compound  symmetry  functional  result
N2TeSe2  No. 12  r²SCAN+rVV10  mean electron mass 0.21 m_e
LaGa2Al  Cmcm  r2SCAN  unscreened plasma energy of free electrons 3.77 eV; least unscreened plasma energy over polarisations 2.88 eV; lowest plasmon 13.27 eV; plasmonic quality −ε1/ε2 at 633 nm 0.35; sunlight absorbed by an opaque piece 37 %; daylight through a 10 nm film 19 %
K2Cd2Ge2O7  No. 162  HSE06  computed least direct gap 3.96 eV; computed band gap with spin-orbit coupling 3.67 eV
BiFe(SeO3)3  No. 19  r²SCAN+U  distance to the next valence band of its spin 0.00 eV